DFT results

We ran r2SCAN+rVV10 on AgScPo$_{2}$ [P-3m1] (at 300 K) and found that its median MFP of heat-carrying phonons is 3.6 nm, its median heat-carrier speed is 1.4 km s⁻¹ and its median lifetime of heat-carrying phonons is 2.6 ps. We ran r²SCAN on TiMnRhGe [F-43m] (at 600 K) and found that its median MFP of heat-carrying phonons is 13 nm, its median heat-carrier speed is 3.0 km s⁻¹ and its median lifetime of heat-carrying phonons is 4.5 ps. When NiV$_{2}$O$_{10}$P$_{2}$ [P2$_{1}$/c] (at 300 K) is calculated with r2SCAN+U, the median MFP of heat-carrying phonons is 37 nm, the median heat-carrier speed is 3.6 km s⁻¹ and the median lifetime of heat-carrying phonons is 8.6 ps. We ran r²SCAN on double perovskite TaScBa$_{2}$O$_{6}$ [Fm-3m] (at 600 K) and found that its median MFP of heat-carrying phonons is 10 nm, its median heat-carrier speed is 3.2 km s⁻¹ and its median lifetime of heat-carrying phonons is 4.1 ps. When BaI$_{2}$ [P-62m] (at 300 K) is calculated with r2SCAN+rVV10, the median MFP of heat-carrying phonons is 3.0 nm, the median heat-carrier speed is 1.2 km s⁻¹ and the median lifetime of heat-carrying phonons is 2.4 ps. When BaFeSe$_{2}$O$_{8}$ [P-1] (at 300 K) is calculated with r2SCAN+U, the median MFP of heat-carrying phonons is 10 nm, the median heat-carrier speed is 2.3 km s⁻¹ and the median lifetime of heat-carrying phonons is 4.0 ps. When Al$_{2}$EuSe$_{4}$ [Cccm] (at 300 K) is calculated with r2SCAN+rVV10, the median MFP of heat-carrying phonons is 17 nm, the median heat-carrier speed is 1.9 km s⁻¹ and the median lifetime of heat-carrying phonons is 9.1 ps. We ran r²SCAN on ZrB12 [Fm-3m] (at 300 K) and found that its median MFP of heat-carrying phonons is 7.2 nm, its median heat-carrier speed is 6.2 km s⁻¹ and its median lifetime of heat-carrying phonons is 1.3 ps. We ran r2SCAN+U on MoGa$_{2}$ScO$_{6}$ [C2/c] (at 600 K) and found that its median MFP of heat-carrying phonons is 60 nm, its median heat-carrier speed is 3.4 km s⁻¹ and its median lifetime of heat-carrying phonons is 15 ps. We ran r2SCAN+U on VTaO$_{4}$ [P2$_{1}$/c] (at 600 K) and found that its median MFP of heat-carrying phonons is 8.4 nm, its median heat-carrier speed is 3.2 km s⁻¹ and its median lifetime of heat-carrying phonons is 2.5 ps. When MoNbCa$_{2}$O$_{6}$ [P2$_{1}$/c] (at 600 K) is calculated with r2SCAN+U, the median MFP of heat-carrying phonons is 15 nm, the median heat-carrier speed is 3.6 km s⁻¹ and the median lifetime of heat-carrying phonons is 3.5 ps. When Al$_{2}$CaP$_{2}$ [P6$_{3}$/mmc] (at 300 K) is calculated with r²SCAN, the median MFP of heat-carrying phonons is 38 nm, the median heat-carrier speed is 3.7 km s⁻¹ and the median lifetime of heat-carrying phonons is 11 ps. We ran r²SCAN on La$_{2}$O$_{2}$Se [P-3m1] (at 600 K) and found that its median MFP of heat-carrying phonons is 19 nm, its median heat-carrier speed is 2.5 km s⁻¹ and its median lifetime of heat-carrying phonons is 7.8 ps. When LuO$_{2}$H$_{2}$Cl [Pnma] (at 300 K) is calculated with r2SCAN+rVV10, the median MFP of heat-carrying phonons is 25 nm, the median heat-carrier speed is 2.3 km s⁻¹ and the median lifetime of heat-carrying phonons is 10 ps. We ran r2SCAN+U+rVV10 on PdMnO$_{4}$ [C2/m] (at 300 K) and found that its median MFP of heat-carrying phonons is 120 nm, its median heat-carrier speed is 4.4 km s⁻¹ and its median lifetime of heat-carrying phonons is 23 ps. When VAl10 [Fd-3m] (at 600 K) is calculated with r²SCAN, the median MFP of heat-carrying phonons is 9.2 nm, the median heat-carrier speed is 3.9 km s⁻¹ and the median lifetime of heat-carrying phonons is 1.8 ps. We ran r²SCAN on ZnLiKO$_{2}$ [C2/m] (at 300 K) and found that its median MFP of heat-carrying phonons is 14 nm, its median heat-carrier speed is 2.7 km s⁻¹ and its median lifetime of heat-carrying phonons is 4.9 ps. When GaAl3O6 [R-3] (at 300 K) is calculated with r²SCAN, the median MFP of heat-carrying phonons is 95 nm, the median heat-carrier speed is 5.4 km s⁻¹ and the median lifetime of heat-carrying phonons is 14 ps. When AgLaBaO$_{3}$ [P2$_{1}$/m] (at 300 K) is calculated with r²SCAN, the median MFP of heat-carrying phonons is 12 nm, the median heat-carrier speed is 1.8 km s⁻¹ and the median lifetime of heat-carrying phonons is 8.0 ps. When Sc$_{2}$S$_{3}$ [C2/c] (at 600 K) is calculated with r²SCAN, the median MFP of heat-carrying phonons is 19 nm, the median heat-carrier speed is 3.3 km s⁻¹ and the median lifetime of heat-carrying phonons is 4.9 ps. We ran r2SCAN+rVV10 on TiOF$_{2}$ [C222$_{1}$] (at 300 K) and found that its median MFP of heat-carrying phonons is 19 nm, its median heat-carrier speed is 2.8 km s⁻¹ and its median lifetime of heat-carrying phonons is 5.5 ps. We ran r2SCAN+rVV10 on PtGeSe$_{4}$ [C2/m] (at 300 K) and found that its median MFP of heat-carrying phonons is 65 nm, its median heat-carrier speed is 2.3 km s⁻¹ and its median lifetime of heat-carrying phonons is 23 ps. When CdO [P6$_{3}$/mmc] (at 300 K) is calculated with r²SCAN, the median MFP of heat-carrying phonons is 62 nm, the median heat-carrier speed is 2.1 km s⁻¹ and the median lifetime of heat-carrying phonons is 26 ps. When Ni$_{5}$Se$_{4}$O$_{12}$Br$_{2}$ [P-1] (at 300 K) is calculated with r2SCAN+U, the median MFP of heat-carrying phonons is 40 nm, the median heat-carrier speed is 2.4 km s⁻¹ and the median lifetime of heat-carrying phonons is 15 ps. We ran r²SCAN on CeLi$_{3}$Sb$_{2}$ [P-3m1] (at 600 K) and found that its median MFP of heat-carrying phonons is 23 nm, its median heat-carrier speed is 2.4 km s⁻¹ and its median lifetime of heat-carrying phonons is 10 ps. When CaGaF5 [C2/c] (at 300 K) is calculated with r²SCAN, the median MFP of heat-carrying phonons is 3.0 nm, the median heat-carrier speed is 2.8 km s⁻¹ and the median lifetime of heat-carrying phonons is 1.2 ps. When Sb$_{2}$O$_{5}$ [C2/c] (at 600 K) is calculated with r²SCAN, the median MFP of heat-carrying phonons is 30 nm, the median heat-carrier speed is 3.2 km s⁻¹ and the median lifetime of heat-carrying phonons is 8.1 ps. When CrB-type TaB (at 300 K) is calculated with r²SCAN, the median MFP of heat-carrying phonons is 280 nm, the median heat-carrier speed is 2.2 km s⁻¹ and the median lifetime of heat-carrying phonons is 95 ps. When TiPdTeO$_{6}$ [P-31c] (at 300 K) is calculated with r²SCAN, the median MFP of heat-carrying phonons is 49 nm, the median heat-carrier speed is 2.9 km s⁻¹ and the median lifetime of heat-carrying phonons is 16 ps. When ZrGeO$_{4}$ [I4$_{1}$/amd] (at 600 K) is calculated with r²SCAN, the median MFP of heat-carrying phonons is 14 nm, the median heat-carrier speed is 3.7 km s⁻¹ and the median lifetime of heat-carrying phonons is 3.7 ps. We ran r²SCAN on Na3BiMg2O6 [C2/m] (at 600 K) and found that its median MFP of heat-carrying phonons is 12 nm, its median heat-carrier speed is 3.3 km s⁻¹ and its median lifetime of heat-carrying phonons is 3.3 ps. When Bi$_{2}$MgYbK$_{2}$ [P-4m2] (at 300 K) is calculated with r2SCAN+rVV10, the median MFP of heat-carrying phonons is 39 nm, the median heat-carrier speed is 1.4 km s⁻¹ and the median lifetime of heat-carrying phonons is 24 ps.